DFT results

Q: What does r²SCAN give for a (100)-oriented β-Ga2O3 surface (6.1 Å film) (remark: doubtful: it includes the strain energy of another functional's geometry)?
A: The surface formation energy is 0.68 J/m^2.

Task: estimate the r²SCAN result for the (010) surface of BiSI in Pnma (6.2 Å film) (remark: doubtful: it includes the strain energy of another functional's geometry).
Answer: surface formation energy 0.37 J/m^2

Q: What does r²SCAN give for a (010)-oriented C4Ta3Zr surface in P2_1/m, #11 (4.8 Å film)?
A: The surface formation energy is 3.67 J/m^2.

Task: estimate the PET-OMat-S (machine-learned potential) result for a (100)-oriented PdPtSn8 surface in C222, #21 (9.6 Å film).
Answer: surface formation energy 0.62 J/m^2

Task: estimate the GGA-PBEsol result for the (10-10) surface of Hf2CN in R-3m (3.7 Å film) (remark: doubtful: it includes the strain energy of another functional's geometry).
Answer: surface formation energy 3.44 J/m^2

Task: estimate the SevenNet-l3i5 (machine-learned potential) result for the (001) surface of monoclinic HfO2 in P21/c (10.6 Å film).
Answer: surface formation energy 1.32 J/m^2

Q: What does GGA-PBEsol give for the (11-20) surface of HfZrN2 in P-6m2 (6.3 Å film)?
A: The surface formation energy is 2.76 J/m^2.

Task: estimate the LDA result for a (001)-oriented tetragonal C2La surface (6.5 Å film) (remark: doubtful: it includes the strain energy of another functional's geometry).
Answer: surface formation energy 1.05 J/m^2

Task: estimate the PET-OMAD-S (machine-learned potential) result for a (010)-oriented As3Ga4InSb2 surface in Cm, #8 (4.2 Å film).
Answer: surface formation energy 0.47 J/m^2

Task: estimate the MACE-MPA-0 (machine-learned potential) result for a (010)-oriented CoFe surface in Cmmm, #65 (4.0 Å film).
Answer: surface formation energy 2.19 J/m^2

Task: estimate the r²SCAN result for a (001)-oriented rock-salt ClRb surface in Fm-3m, #225 (10.0 Å film).
Answer: surface formation energy 0.13 J/m^2

Q: What does MACE-MPA-0 (machine-learned potential) give for the (100) surface of Ti4O5 in I4/m (6.6 Å film)?
A: The surface formation energy is 1.19 J/m^2.

Task: estimate the GGA-PBE result for a (100)-oriented GeNbSb surface in P4/nmm, #129 (3.7 Å film) (remark: doubtful: it includes the strain energy of another functional's geometry).
Answer: surface formation energy 1.37 J/m^2

Q: What does GGA-PBE give for a (100)-oriented MgNbO6Ta surface in P4_2nm, #102 (7.2 Å film)?
A: The surface formation energy is 0.90 J/m^2.

Q: What does PBE+D4 give for the (100) surface of SrI2 in Pnma (18.9 Å film)?
A: The surface formation energy is 0.17 J/m^2.

Task: estimate the MACE-MPA-0+D3(BJ) (machine-learned potential) result for a (11-20)-oriented Al3As2P surface in P3m1, #156 (4.0 Å film).
Answer: surface formation energy 0.88 J/m^2

Q: What does EAM (force field) give for a (111)-oriented antifluorite Mg2Pb surface (15.9 Å film)?
A: The surface formation energy is 0.27 J/m^2.

Q: What does GGA-PBEsol give for the (010) surface of Ni2GeSi in P21/m (3.4 Å film)?
A: The surface formation energy is 1.72 J/m^2.

Task: estimate the Buckingham (force field) result for the (100) surface of TiO2-II in Pbcn (9.1 Å film).
Answer: surface formation energy 2.42 J/m^2
As measured, TiO2 (rutile, P42/mnm) has a mean surface energy of 2.2 J/m² (anhydrous surface).

Q: What does SevenNet-0 (machine-learned potential) give for a (11-20)-oriented CuPt-type AgPt surface (6.9 Å film)?
A: The surface formation energy is 1.48 J/m^2.

Q: What does GGA-PBEsol give for the (111) surface of RuAg2 in Fm-3m (10.8 Å film) (remark: doubtful: it includes the strain energy of another functional's geometry)?
A: The surface formation energy is 0.97 J/m^2.

Q: What does r²SCAN give for a (11-20)-oriented C2Ga13 surface in R-3m, #166 (7.6 Å film) (remark: doubtful: it includes the strain energy of another functional's geometry)?
A: The surface formation energy is 1.12 J/m^2.

Task: estimate the GGA-PBEsol result for a (001)-oriented CoNi surface in Pmmn, #59 (8.5 Å film).
Answer: surface formation energy 3.50 J/m^2

Task: estimate the MACE-MPA-0 (machine-learned potential) result for the (001) surface of SnBi in Cmce (9.7 Å film).
Answer: surface formation energy 0.26 J/m^2

Q: What does GGA-PBEsol give for the (100) surface of petříčekite (CuSe2) (12.7 Å film) (remark: doubtful: it includes the strain energy of another functional's geometry)?
A: The surface formation energy is 0.55 J/m^2.

Task: estimate the PET-OMat-S+D3(BJ) (machine-learned potential) result for a (110)-oriented chalcopyrite As2SiZn surface (4.0 Å film).
Answer: surface formation energy 0.77 J/m^2

Q: What does SevenNet-l3i5 (machine-learned potential) give for the (110) surface of Cr2In in I4/mmm (6.4 Å film)?
A: The surface formation energy is 1.60 J/m^2.

Q: What does LDA give for a (11-20)-oriented AlAsInP surface in R3m, #160 (8.2 Å film) (remark: doubtful: it includes the strain energy of another functional's geometry)?
A: The surface formation energy is 0.78 J/m^2.

Task: estimate the GGA-PBEsol result for the (100) surface of marcasite-type RuP2 in Pnnm (5.1 Å film).
Answer: surface formation energy 2.68 J/m^2

Task: estimate the PET-OMat-S (machine-learned potential) result for a (110)-oriented CoFeNi2 surface in Pmm2, #25 (8.1 Å film).
Answer: surface formation energy 2.05 J/m^2

Q: What does GGA-PBEsol give for the (010) surface of In2SnSiO7 in Cm (13.3 Å film)?
A: The surface formation energy is 1.04 J/m^2.

Q: What does PW91 give for a (111)-oriented Au surface (4.7 Å film) (remark: doubtful: it includes the strain energy of another functional's geometry)?
A: The surface formation energy is 0.64 J/m^2.
Experiment gives Au (fcc, Fm-3m) a mean surface energy of 1.4 J/m².